At the r²SCAN+U shifted to the HSE06 gap level, lanthanum orthoferrite (LaFeO₃) shows a direct absorption onset at α = 1 μm⁻¹ of 3.75 eV, a theoretical absorption onset energy minus bandgap of 0.10 eV, a direct absorption onset at α = 10 μm⁻¹ of 3.95 eV, a direct contribution to the absorption coefficient at 589 nm of 0.00 per μm and an ideal solar cell efficiency for a 0.5 μm thick absorber with direct absorption only of 0.4 %.
According to r²SCAN shifted to the HSE06 gap, silver aluminum disulfide (AgAlS₂) in P3m1, trigonal has a direct absorption onset at α = 1 μm⁻¹ of 3.00 eV, a theoretical absorption onset energy minus bandgap of 0.15 eV, a direct absorption onset at α = 10 μm⁻¹ of 3.70 eV, a direct contribution to the absorption coefficient at 589 nm of 0.00 per μm and an ideal solar cell efficiency for a 0.5 μm thick absorber with direct absorption only of 4.2 %.
At the r²SCAN shifted to the HSE06 gap level, CuGaGeS₄ in I-4, tetragonal shows a direct absorption onset at α = 1 μm⁻¹ of 2.79 eV, a theoretical absorption onset energy minus bandgap of 0.03 eV, a direct absorption onset at α = 10 μm⁻¹ of 3.14 eV, a direct contribution to the absorption coefficient at 589 nm of 0.00 per μm and an ideal solar cell efficiency for a 0.5 μm thick absorber with direct absorption only of 7.1 %.
According to r²SCAN shifted to the HSE06 gap, monoclinic Bi₂Te₂O₅(TeO₃)₂ has a direct absorption onset at α = 1 μm⁻¹ of 4.17 eV, a theoretical absorption onset energy minus bandgap of 0.11 eV, a direct absorption onset at α = 10 μm⁻¹ of 4.45 eV, a direct contribution to the absorption coefficient at 589 nm of 0.00 per μm and an ideal solar cell efficiency for a 0.5 μm thick absorber with direct absorption only of 0.0 %.
According to r²SCAN shifted to the HSE06 gap, Cs2MoO2F4 in Cmc21 has a direct absorption onset at α = 1 μm⁻¹ of 5.52 eV, a theoretical absorption onset energy minus bandgap of 0.25 eV, a direct absorption onset at α = 10 μm⁻¹ of 6.07 eV, a direct contribution to the absorption coefficient at 589 nm of 0.00 per μm and an ideal solar cell efficiency for a 0.5 μm thick absorber with direct absorption only of 0.0 %.
According to r²SCAN+rVV10 shifted to the HSE06 gap, C7H9NO in Pc has a direct absorption onset at α = 1 μm⁻¹ of 4.78 eV, a theoretical absorption onset energy minus bandgap of 0.09 eV, a direct absorption onset at α = 10 μm⁻¹ of 4.79 eV, a direct contribution to the absorption coefficient at 589 nm of 0.00 per μm and an ideal solar cell efficiency for a 0.5 μm thick absorber with direct absorption only of 0.0 %.
At the r²SCAN+U+rVV10 shifted to the HSE06 gap level, HgMnCl₄ in R-3m, rhombohedral shows a direct absorption onset at α = 1 μm⁻¹ of 4.11 eV, a theoretical absorption onset energy minus bandgap of 0.68 eV, a direct absorption onset at α = 10 μm⁻¹ of 4.96 eV, a direct contribution to the absorption coefficient at 589 nm of 0.00 per μm and an ideal solar cell efficiency for a 0.5 μm thick absorber with direct absorption only of 0.2 %.
According to r²SCAN+U shifted to the HSE06 gap, CaCrF₅ in C2/c, monoclinic has a direct absorption onset at α = 1 μm⁻¹ of 6.87 eV, a theoretical absorption onset energy minus bandgap of 1.69 eV, a direct absorption onset at α = 10 μm⁻¹ of 8.53 eV, a direct contribution to the absorption coefficient at 589 nm of 0.00 per μm and an ideal solar cell efficiency for a 0.5 μm thick absorber with direct absorption only of 0.0 %.
According to r²SCAN+rVV10 shifted to the HSE06 gap, AlHI in P-1, triclinic has a direct absorption onset at α = 1 μm⁻¹ of 3.30 eV, a theoretical absorption onset energy minus bandgap of 0.39 eV, a direct absorption onset at α = 10 μm⁻¹ of 3.71 eV, a direct contribution to the absorption coefficient at 589 nm of 0.00 per μm and an ideal solar cell efficiency for a 0.5 μm thick absorber with direct absorption only of 1.9 %.
According to r²SCAN+rVV10 shifted to the HSE06 gap, LiGa(NH₂)₄ in P2₁/c, monoclinic has a direct absorption onset at α = 1 μm⁻¹ of 4.90 eV, a theoretical absorption onset energy minus bandgap of 0.10 eV, a direct absorption onset at α = 10 μm⁻¹ of 5.95 eV, a direct contribution to the absorption coefficient at 589 nm of 0.00 per μm and an ideal solar cell efficiency for a 0.5 μm thick absorber with direct absorption only of 0.0 %.
At the r²SCAN+U+rVV10 shifted to the HSE06 gap level, RbBiCo₂Cl₈ in R-3, rhombohedral shows a direct absorption onset at α = 1 μm⁻¹ of 4.11 eV, a theoretical absorption onset energy minus bandgap of 0.05 eV, a direct absorption onset at α = 10 μm⁻¹ of 4.47 eV, a direct contribution to the absorption coefficient at 589 nm of 0.00 per μm and an ideal solar cell efficiency for a 0.5 μm thick absorber with direct absorption only of 0.0 %.
At the r²SCAN shifted to the HSE06 gap level, TlPu₂F₇ in Cmmm, orthorhombic shows a direct absorption onset at α = 1 μm⁻¹ of 3.74 eV, a theoretical absorption onset energy minus bandgap of 0.49 eV, a direct absorption onset at α = 10 μm⁻¹ of 6.28 eV, a direct contribution to the absorption coefficient at 589 nm of 0.00 per μm and an ideal solar cell efficiency for a 0.5 μm thick absorber with direct absorption only of 0.9 %.
At the r²SCAN+rVV10 shifted to the HSE06 gap level, KGdCl₄ in P-1, triclinic shows a direct absorption onset at α = 1 μm⁻¹ of 5.93 eV, a theoretical absorption onset energy minus bandgap of 0.08 eV, a direct absorption onset at α = 10 μm⁻¹ of 6.24 eV, a direct contribution to the absorption coefficient at 589 nm of 0.00 per μm and an ideal solar cell efficiency for a 0.5 μm thick absorber with direct absorption only of 0.0 %.
At the r²SCAN shifted to the HSE06 gap level, K3FeNp2O9 in P-3m1 shows a direct absorption onset at α = 1 μm⁻¹ of 3.32 eV, a theoretical absorption onset energy minus bandgap of 0.07 eV, a direct absorption onset at α = 10 μm⁻¹ of 3.71 eV, a direct contribution to the absorption coefficient at 589 nm of 0.00 per μm and an ideal solar cell efficiency for a 0.5 μm thick absorber with direct absorption only of 2.1 %.
At the r²SCAN shifted to the HSE06 gap level, sodium metaborate (NaBO₂) in R-3c, rhombohedral shows a direct absorption onset at α = 1 μm⁻¹ of 6.92 eV, a theoretical absorption onset energy minus bandgap of 0.87 eV, a direct absorption onset at α = 10 μm⁻¹ of 8.67 eV, a direct contribution to the absorption coefficient at 589 nm of 0.00 per μm and an ideal solar cell efficiency for a 0.5 μm thick absorber with direct absorption only of 0.0 %.
According to r²SCAN shifted to the HSE06 gap, TlAlTiO4 in Imm2 has a direct absorption onset at α = 1 μm⁻¹ of 5.17 eV, a theoretical absorption onset energy minus bandgap of 0.62 eV, a direct absorption onset at α = 10 μm⁻¹ of 5.65 eV, a direct contribution to the absorption coefficient at 589 nm of 0.00 per μm and an ideal solar cell efficiency for a 0.5 μm thick absorber with direct absorption only of 0.0 %.
At the r²SCAN shifted to the HSE06 gap level, Hg₂CdF₆ in P4₂/mnm, tetragonal shows a direct absorption onset at α = 1 μm⁻¹ of 3.81 eV, a theoretical absorption onset energy minus bandgap of 0.94 eV, a direct absorption onset at α = 10 μm⁻¹ of 5.13 eV, a direct contribution to the absorption coefficient at 589 nm of 0.00 per μm and an ideal solar cell efficiency for a 0.5 μm thick absorber with direct absorption only of 1.2 %.
At the r²SCAN+rVV10 shifted to the HSE06 gap level, CsTlSiSeS₂ in C2/m, monoclinic shows a direct absorption onset at α = 1 μm⁻¹ of 3.37 eV, a theoretical absorption onset energy minus bandgap of 0.27 eV, a direct absorption onset at α = 10 μm⁻¹ of 3.53 eV, a direct contribution to the absorption coefficient at 589 nm of 0.00 per μm and an ideal solar cell efficiency for a 0.5 μm thick absorber with direct absorption only of 1.7 %.
At the r²SCAN shifted to the HSE06 gap level, orthorhombic samarium orthoaluminate (remark: 4f levels left out) shows a direct absorption onset at α = 1 μm⁻¹ of 6.66 eV, a theoretical absorption onset energy minus bandgap of 0.47 eV, a direct absorption onset at α = 10 μm⁻¹ of 7.29 eV, a direct contribution to the absorption coefficient at 589 nm of 0.00 per μm and an ideal solar cell efficiency for a 0.5 μm thick absorber with direct absorption only of 0.0 %.
According to r²SCAN+rVV10 shifted to the HSE06 gap, C₁₀H₄ClMnO₄S in P-1, triclinic has a direct absorption onset at α = 1 μm⁻¹ of 3.48 eV, a theoretical absorption onset energy minus bandgap of 0.30 eV, a direct absorption onset at α = 10 μm⁻¹ of 4.38 eV, a direct contribution to the absorption coefficient at 589 nm of 0.00 per μm and an ideal solar cell efficiency for a 0.5 μm thick absorber with direct absorption only of 1.8 %.
According to r²SCAN shifted to the HSE06 gap, KLi₄AlO₄ in P2₁/c, monoclinic has a direct absorption onset at α = 1 μm⁻¹ of 6.26 eV, a theoretical absorption onset energy minus bandgap of 0.39 eV, a direct absorption onset at α = 10 μm⁻¹ of 6.82 eV, a direct contribution to the absorption coefficient at 589 nm of 0.00 per μm and an ideal solar cell efficiency for a 0.5 μm thick absorber with direct absorption only of 0.0 %.
At the r²SCAN shifted to the HSE06 gap + SOC level, Ba₃PbBr₈ in I4/mmm, tetragonal shows a direct absorption onset at α = 1 μm⁻¹ of 3.87 eV, a theoretical absorption onset energy minus bandgap of 0.01 eV, a direct absorption onset at α = 10 μm⁻¹ of 4.00 eV, a direct contribution to the absorption coefficient at 589 nm of 0.00 per μm and an ideal solar cell efficiency for a 0.5 μm thick absorber with direct absorption only of 0.1 %.
At the r²SCAN+rVV10 shifted to the HSE06 gap level, Be₂(BO₃)(OH)·H₂O in Cc, monoclinic shows a direct absorption onset at α = 1 μm⁻¹ of 7.80 eV, a theoretical absorption onset energy minus bandgap of 0.28 eV, a direct absorption onset at α = 10 μm⁻¹ of 8.86 eV, a direct contribution to the absorption coefficient at 589 nm of 0.00 per μm and an ideal solar cell efficiency for a 0.5 μm thick absorber with direct absorption only of 0.0 %.
At the r²SCAN shifted to the HSE06 gap level, Ca2YNbO6 in P21/c shows a direct absorption onset at α = 1 μm⁻¹ of 5.24 eV, a theoretical absorption onset energy minus bandgap of 0.20 eV, a direct absorption onset at α = 10 μm⁻¹ of 5.35 eV, a direct contribution to the absorption coefficient at 589 nm of 0.00 per μm and an ideal solar cell efficiency for a 0.5 μm thick absorber with direct absorption only of 0.0 %.
According to r²SCAN+rVV10 shifted to the HSE06 gap, C₁₁H₁₄N₃O₅P in P-1, triclinic has a direct absorption onset at α = 1 μm⁻¹ of 5.19 eV, a theoretical absorption onset energy minus bandgap of 0.04 eV, a direct absorption onset at α = 10 μm⁻¹ of 5.66 eV, a direct contribution to the absorption coefficient at 589 nm of 0.00 per μm and an ideal solar cell efficiency for a 0.5 μm thick absorber with direct absorption only of 0.0 %.
At the r²SCAN shifted to the HSE06 gap level, SrZnSn(PO₄)₂ in P-1, triclinic shows a direct absorption onset at α = 1 μm⁻¹ of 4.53 eV, a theoretical absorption onset energy minus bandgap of 0.01 eV, a direct absorption onset at α = 10 μm⁻¹ of 4.53 eV, a direct contribution to the absorption coefficient at 589 nm of 0.00 per μm and an ideal solar cell efficiency for a 0.5 μm thick absorber with direct absorption only of 0.0 %.
According to r²SCAN+rVV10 shifted to the HSE06 gap, C11H13N2O2PS in P-1 has a direct absorption onset at α = 1 μm⁻¹ of 4.04 eV, a theoretical absorption onset energy minus bandgap of 0.01 eV, a direct absorption onset at α = 10 μm⁻¹ of 4.11 eV, a direct contribution to the absorption coefficient at 589 nm of 0.00 per μm and an ideal solar cell efficiency for a 0.5 μm thick absorber with direct absorption only of 0.0 %.
According to r²SCAN+rVV10 shifted to the HSE06 gap, PbN2I2 in C2/m has a direct absorption onset at α = 1 μm⁻¹ of 3.59 eV, a theoretical absorption onset energy minus bandgap of 0.29 eV, a direct absorption onset at α = 10 μm⁻¹ of 3.94 eV, a direct contribution to the absorption coefficient at 589 nm of 0.00 per μm and an ideal solar cell efficiency for a 0.5 μm thick absorber with direct absorption only of 0.8 %.
According to r²SCAN+U shifted to the HSE06 gap, Rb₃ZnNi₂F₉ in P-3m1, trigonal has a direct absorption onset at α = 1 μm⁻¹ of 6.35 eV, a theoretical absorption onset energy minus bandgap of 0.08 eV, a direct absorption onset at α = 10 μm⁻¹ of 6.57 eV, a direct contribution to the absorption coefficient at 589 nm of 0.00 per μm and an ideal solar cell efficiency for a 0.5 μm thick absorber with direct absorption only of 0.0 %.
According to r²SCAN+rVV10 shifted to the HSE06 gap, Cs₂(SeH)I in P2₁/m, monoclinic has a direct absorption onset at α = 1 μm⁻¹ of 4.62 eV, a theoretical absorption onset energy minus bandgap of 0.53 eV, a direct absorption onset at α = 10 μm⁻¹ of 5.20 eV, a direct contribution to the absorption coefficient at 589 nm of 0.00 per μm and an ideal solar cell efficiency for a 0.5 μm thick absorber with direct absorption only of 0.0 %.
According to r²SCAN+rVV10 shifted to the HSE06 gap, Ag₂PtF₆ in R-3, rhombohedral has a direct absorption onset at α = 1 μm⁻¹ of 4.26 eV, a theoretical absorption onset energy minus bandgap of 0.07 eV, a direct absorption onset at α = 10 μm⁻¹ of 4.34 eV, a direct contribution to the absorption coefficient at 589 nm of 0.00 per μm and an ideal solar cell efficiency for a 0.5 μm thick absorber with direct absorption only of 0.0 %.
According to r²SCAN shifted to the HSE06 gap, NaTl(BF₄)₂ in P-3, trigonal has a direct absorption onset at α = 1 μm⁻¹ of 7.61 eV, a theoretical absorption onset energy minus bandgap of 0.17 eV, a direct absorption onset at α = 10 μm⁻¹ of 7.62 eV, a direct contribution to the absorption coefficient at 589 nm of 0.00 per μm and an ideal solar cell efficiency for a 0.5 μm thick absorber with direct absorption only of 0.0 %.